[r²SCAN+U+rVV10] manganese monoxide in P4/nmm: net magnetic moment = 0.00 μB per atom
[r2SCAN] LuZrO3F in Pc: bulk modulus = 179 GPa
[r²SCAN+rVV10] Cu2HgSn2O4 in Pmn21: density = 8.62 g/cm³, energy above competing phases = 90 meV/atom, cohesive energy = 4.25 eV/atom, states at Fermi level = 0.11 per eV per atom
[r2SCAN] Sc5Ge2 in Pnma (remark: the magnetic order is undecided): net magnetic moment = 0.00 μB per atom
[r2SCAN] ThScPt2 in Fm-3m, (111) surface (remark: perhaps lowered by a distortion): surface energy = 0.89 J/m²
[r2SCAN] Ta3V in Immm: formation energy = 0.02 eV per atom
[GW (G0W0@r²SCAN)] Ti2GeO6 in Ibam: theoretical band gap = 6.69 eV
[r²SCAN+rVV10] BiMg2Se3F in P4/mmm: net magnetic moment = 0.00 μB per atom